Crystal	Space group	Case	Method	Remark	Result
zinc-blende Si0.5Ge0.5	F-43m	germanium vacancy defect, an ordered alloy, charge -1, spin 1/2, about Cs symmetry, nucleus: Si with 4 Ge at 2.40 Å, 4.1 Å from the atom with the most spin, mean of 2 alike	PBEsol on HSE06 geometries	a lower, rearranged state exists; the state is in doubt; the ground state is unsure	atomic spin population (Voronoi partitioning) 0.020 electrons
a-GaZnO (Ga:Zn = 5:1)	-	Zn atom (neighbours O at 1.89, 1.90 and 1.92 Å; H at 1.64 and 1.96 Å; nearest metal Zn at 2.90 Å; 1.64 Å from the defect) at an O vacancy holding two H (charge +1; as two H on metals; the missing O was bonded to 2 Ga and 2 Zn; nearest metals Ga at 2.0 Å, Zn at 2.0 Å, Zn at 2.3 Å, Ga at 2.4 Å and Ga at 3.3 Å)	r²SCAN	a learned potential made the glass; this form is never the stable one in HSE06	N_s↑ − N_s↓ in the atom's PAW sphere -0.017 electrons; on-site p spin magnetisation within the PAW radius 0.003 electrons; d-orbital spin population in the atom's PAW sphere 0.117 electrons
the gas-phase dissociative electron attachment e⁻ + GeMe3(NMe2) → GeMe2(NMe2) + CH3⁻	-	-	ωB97M-V//ωB97X-D3(BJ)	not checked against measurements	minimum energy thermochemically required for the reaction at 0 K 3.24 eV
quartz (silica)	P3_221	interstitial boron atom, charge +3, C2 symmetry, local vibrational mode: the highest of 4, in a phonon gap	r²SCAN	its lab check passed, but had no case like this	¹¹B→¹⁰B isotope shift of the harmonic frequency for the defect's B atom 14.0 cm-1
the reaction SiH2Br* → SiH2* + Br* on Mo(321)	-	-	r2SCAN+rVV10//rev-vdW-DF2	the same calculation in rev-vdW-DF2 missed its lab check	activation energy from the adsorbed reactant 0.12 eV
monoclinic zirconia	-	mercury atom occupying a zirconium lattice site, total magnetization (μB): 1 for q = +1, 0 for q = 0, metastable minimum for q = +1	r²SCAN	-	configuration coordinate displacement ΔQ for the +1/0 transition 2.59 amu^½ Å; maximum atomic displacement between charge states +1 and 0 0.17 Å
aluminum nitride	-	germanium atom occupying a nitrogen lattice site, energetically preferred configuration in each charge state	DD-r2SCAN	not checked against measurements	charge-state +1 relaxation volume, Fermi level pinned to the valence band edge 16.9 Å^3; Ω_rel for q = +1 with E_F at the conduction-band minimum 23.9 Å^3; formation energy shift per percent of tensile biaxial (001) strain, q = +1, at E_F = E_V -307 meV/%; lowest slope of formation energy vs. tensile strain among defect orientations, uniaxial stress along [100], charge +1, Fermi level at the valence band maximum -135 meV/%; max ∂E_form/∂ε for [100] uniaxial stress, tension positive, maximum taken over orientations, charge state q = +1, ε_F = VBM -59 meV/%
amorphous In-Ga-Zn oxide (In:Ga:Zn = 5:1:3)	-	In atom (bonded to 6 O; 3.90 Å from the defect) at interstitial H (charge -1; as H on metal; nearest metals Zn at 1.7 Å, Zn at 1.8 Å, Zn at 1.9 Å, In at 3.3 Å and In at 3.3 Å)	HSE06 on r2SCAN geometries	such values missed their lab check, which had only other elements; a learned potential made the glass; usually not the lowest form at this charge	¹¹⁵In nuclear quadrupole coupling constant (C_Q) 176 MHz